Simulation summary

compound & space group & system & theory & remark & result \\
\hline
K2PO3F & Pnma & neutral K vacancy (8-fold site), 28-atom cell & r2SCAN+D3(BJ) & - & net spin moment of the cell 1 μB; largest spin moment on one atom 0.139 μB \\
MgCdZn4O6 (magnesium cadmium zinc oxide) & No. 8 & neutral V_Zn center (site 3 of 4), supercell of 36 atoms & PW91 & - & net spin moment of the cell 1.988 μB; largest spin moment on one atom 0.358 μB \\
CsCl-type CsBr & No. 221 & Se_Br center, substitution level 1/16 & PBE+D3(BJ) & - & net spin moment of the cell 1 μB; largest spin moment on one atom 0.779 μB \\
Mo2Se3Te & P3m1 & Al substituting for Mo (next to 6 Se), 1 in 8 & LDA & doubtful & net spin moment of the cell 0.000 μB; largest spin moment on one atom 0.000 μB \\
In3Al3As2Sb4 & P3m1 & neutral Al vacancy (site 2 of 3), 48-atom cell & LDA & doubtful & net spin moment of the cell 0.052 μB; largest spin moment on one atom 0.014 μB \\
InGaAsSb & P3m1 & neutral As vacancy (next to 1 Ga and 3 In), 32-atom cell & SCAN & doubtful: the moment doesn't fit the electron count, so bands are partly filled on this k-mesh & net spin moment of the cell 0.556 μB; largest spin moment on one atom 0.064 μB \\
cubic Li3Bi & - & neutral V_Bi center, supercell of 32 atoms & GGA-PBEsol & doubtful: the moment doesn't fit the electron count, so bands are partly filled on this k-mesh & net spin moment of the cell 0.552 μB; largest spin moment on one atom 0.041 μB \\
ZnAl2Se4 (zinc aluminum selenide) & No. 82 & Ge_Al center (site 1 of 2), substitution level 1/10 & GGA-PBE & - & net spin moment of the cell 0.998 μB; largest spin moment on one atom 0.151 μB \\
half-Heusler TiPtSn & F-43m & V substituting for Ti, 1 in 8 & GGA-PBE & - & net spin moment of the cell 1 μB; largest spin moment on one atom 1.287 μB \\
Ge3N4 & P31c & neutral N interstitial, 28-atom cell & PBE+D3(BJ) & - & net spin moment of the cell 1 μB; largest spin moment on one atom 0.320 μB \\
LiSrTiH6 (lithium strontium titanium hydride) & No. 216 & Zn_Li center, substitution level 1/4 & r2SCAN+rVV10 & - & net spin moment of the cell 5 μB; largest spin moment on one atom 0.669 μB \\
Mg4SnSiO8 & No. 10 & neutral V_Mg center (5-fold site), supercell of 28 atoms & GGA-PBE & doubtful & net spin moment of the cell 2.001 μB \\
LaYGeO5 & Pc & As substituting for O (site 4 of 10), 1 in 20 & GGA-PBE & - & net spin moment of the cell 1 μB; largest spin moment on one atom 0.252 μB \\
Y2Sc2InN5 & I4/mmm & C substituting for N (next to 5 Sc and 1 Y), 20% C & LAK & doubtful: the moment doesn't fit the electron count, so bands are partly filled on this k-mesh & net spin moment of the cell 0.558 μB; largest spin moment on one atom 0.203 μB \\
wurtzite MgTe & - & Br_Te center, doped at 1 in 18, biaxially strained by -0.5% in the (0001) plane & SCAN & doubtful & net spin moment of the cell 0.259 μB; largest spin moment on one atom 0.007 μB \\
In3GaSe3S & P3m1 & C substituting for Ga, 1 in 4 & LDA & doubtful: the moment doesn't fit the electron count, so bands are partly filled on this k-mesh & net spin moment of the cell 0.511 μB; largest spin moment on one atom 0.025 μB \\
ordered Ge0.5Si2.5N4 & No. 82 & neutral V_N center (next to 1 Ge and 2 Si), supercell of 28 atoms & GGA-PBEsol & - & net spin moment of the cell 1 μB; largest spin moment on one atom 0.069 μB \\
α-Ga4GeO8 & - & Zn_Ga center (6-fold site), substitution level 1/8 & GGA-PBEsol & - & net spin moment of the cell 1 μB; largest spin moment on one atom 0.115 μB \\
ordered In0.5Ga0.5Te & No. 187 & Hg_In center, substitution level 1/8 & PBE+D3(BJ) & doubtful & net spin moment of the cell 0.302 μB; largest spin moment on one atom 0.008 μB \\
Si6Ge5Sn & No. 156 & neutral V_Si center (site 4 of 6), supercell of 36 atoms & LDA & doubtful: the moment doesn't fit the electron count, so bands are partly filled on this k-mesh & net spin moment of the cell 0.667 μB; largest spin moment on one atom 0.042 μB \\
NaLiTaNbO6 & R3 & Mn substituting for Li, 1 in 4 & GGA-PBEsol & doubtful: the moment doesn't fit the electron count, so bands are partly filled on this k-mesh & net spin moment of the cell 5.261 μB; largest spin moment on one atom 4.390 μB \\
Mg6As2BiSb & No. 42 & neutral V_As center, supercell of 30 atoms & RPBE & doubtful: the moment doesn't fit the electron count, so bands are partly filled on this k-mesh & net spin moment of the cell 0.778 μB; largest spin moment on one atom 0.018 μB \\
Sr2TiO4 (strontium titanium oxide) & No. 71 & neutral V_Sr center, -0.75% biaxial strain in the (100) plane, 35-atom supercell & WC & - & net spin moment of the cell 2 μB; largest spin moment on one atom 0.192 μB \\
tetragonal BiOI & - & Ti_Bi center, substitution level 1/8 & PBE+D3(BJ) & - & net spin moment of the cell 0.995 μB; largest spin moment on one atom 0.773 μB \\